Calculations on an O atom (bonded to 4 Ga; 3.06 Å from the defect) at interstitial H (charge -1; as H on metal; nearest metals Ga at 1.6 Å, Ga at 2.1 Å, Ga at 2.8 Å, Ga at 2.8 Å and Ga at 3.5 Å) in amorphous Ga2O3 with r2SCAN (remark: not checked against measurements; a learned potential made the glass; usually not the lowest form at this charge; without the cell's charged background, about 0.2 eV higher per unit of positive charge; with the core hole its sign may differ) yield an initial-state O 1s binding-energy shift (relative to its element's mean in the defect-free film) of 0.22 eV and an initial-state O 1s binding-energy shift (relative to the same atom without the defect) of -0.08 eV.

With RPBE//r2SCAN+rVV10, we obtain for the reaction O-H* + SiMe3(NMe2) → O-SiMe3* + HNMe2 (first ligand exchange) on dried amorphous SiO2, with strained, exposed Si and 1.4 free OH per nm² (1.45 nm² cell) (remark: not checked against measurements; one patch of a glass that a learned potential made) a reaction energy (from the separated reactants to the separated products) of -0.65 eV, a reaction energy (from the separated reactants to the adsorbed products, before desorption) of -0.17 eV and a desorption energy of the gaseous product of -0.49 eV.

Calculations on Ga_In in indium nitride (neutral) with r2SCAN yield a distance from Ga to N (the 4 nearest N) of 2.00 Å and a stretching force constant between Ga and N (the 4 nearest N) of 5.8 eV/Å².

Calculations on an M-phase (P21/c) HfO₂ (-111) film with 8 layers of metal ions and vacuum on both sides (with 4 × (O replaced by 2 F) on each face per 44 Å² cell) with one-shot HSE06 on r2SCAN+rVV10 orbitals and geometries (remark: this method missed its lab check; the k-mesh can miss a band edge) yield an ionisation energy (from the bulk band edge, mean of both faces) of 10.71 eV.